DFT results

Compound  Space group  Case  Functional  Electron band mass [m0]
monoclinic ZnMg5S6  C2/m, no. 12  +2% uniaxial strain along [100], other dimensions held  r2SCAN  0.42
KScSn2O6  Amm2  -  LDA  0.20